First-principles data

NaBaAgH4 (P3m1) / DFT (r2SCAN) / me*: 1.00 m₀
Ni12In3Sb (P4/mmm) / hybrid DFT (HSE06) / calculated energy gap: 0.0 eV
La2Pt4CuSi3 (P-4m2) / DFT (r2SCAN) / Fermi-level DOS projected onto La 5d orbitals (per eV per La atom): 0.48 / Fermi-level DOS projected onto La 4f orbitals (per eV per La atom): 0.059 / Fermi-level DOS projected onto Pt 5d orbitals (per eV per Pt atom): 0.28 / Fermi-level DOS projected onto Cu 3d orbitals (per eV per Cu atom): 0.11 / Fermi-level DOS projected onto Si 3p orbitals (per eV per Si atom): 0.34
ZrPtAl (P-62c) / DFT (r2SCAN) / average QTAIM atomic volume of Zr: 13.8 Å^3 / average QTAIM atomic volume of Pt: 30.7 Å^3 / average QTAIM atomic volume of Al: 8.7 Å^3
Ca2Ag5Zn (Cmcm) / DFT (r2SCAN) / ħω_p: 4.39 eV / root mean square (RMS) electron velocity on the Fermi surface: 6.51 ×10⁵ m/s / bulk resistivity × electron mean free path: 18.1 ×10⁻¹⁶ Ω m² / minimum unscreened plasma frequency: 3.35 eV / maximum plasma frequency: 5.17 eV / ρ × λ (best axis): 13.5 ×10⁻¹⁶ Ω m²
Fe3Pt (Pmmm) / DFT (r2SCAN) / real permittivity ε′ at 633 nm: -3.7 / ε″(633 nm): 22
C17H11LaO11 (P-1) / r2SCAN+rVV10 / nearest-neighbour H–O distance: 0.98 Å / nearest-neighbour H–C distance: 1.08 Å / nearest-neighbour C–O distance: 1.23 Å / nearest-neighbour spacing d(C–C): 1.39 Å / nearest-neighbour La–O distance: 2.42 Å
Ti4Ru3Cu (Pmmm) / DFT (r2SCAN) (remark: metallic, and in good metals electrons carry most of the heat) / ratio of bulk to shear moduli (K/G): 2.63 / longitudinal sound velocity: 6.17 km/s / vt: 3.10 km/s / average elastic wave velocity vm: 3.48 km/s / Debye temperature: 426 K / lower limit of lattice thermal conductivity: 1.2 W m-1 K-1
Ca2Pt4Ge3P (P-4m2) / DFT (r2SCAN) / lightness (L*): 79 / CIELAB a*: 1 / CIELAB yellow-blue coordinate b*: 12 / CIE 1976 a,b chroma: 12
C3H8N10O (P-1) / r2SCAN+rVV10 shifted to the HSE06 gap / refractive index n for 589 nm light polarised nearly perpendicular to (010): 1.51 / n(589 nm) at 18° from c: 1.82 / 589 nm refractive index along an indicatrix axis inclined at 19° to a: 1.84
LaNiSb (P63mc) / DFT (r2SCAN) / mean imaginary part of the interband dielectric function from 800 to 2500 nm: 20
CaAgAu2Zn2 (P-3m1) / DFT (r2SCAN) / shear modulus: 29.2 GPa / elastic modulus (E): 77.2 GPa / transverse contraction ratio: 0.32 / mass density: 9.74 g/cm3 / incompressibility K: 65.5 GPa / universal anisotropy index (5G_V/GR + KV/KR − 6): 0.55
Tl3In2I5 (C2/m) / r2SCAN+rVV10 / enthalpy of formation: -0.6 eV per atom
Y2NiGa (P4/mmm) / DFT (r2SCAN) / 450 nm reflectance: 46 % / 550 nm reflectance: 49 % / 633 nm reflectance: 51 % / 650 nm reflectance: 51 %
B20 RhSi (P213) / DFT (r2SCAN) / lightness (L*): 72 / CIELAB a*: -3 / CIELAB yellow-blue coordinate b*: -5 / CIE 1976 a,b chroma: 6
Y10PdAl3 (P63/mmc) / DFT (r2SCAN) / total magnetic moment per atom: 0.2 μB per atom